Benchmark for 1144-type RbSrFe4As4

Band gap. Calculations give 0.00 eV with r²SCAN. In the lab it is 0 eV (1144, a metal, no gap).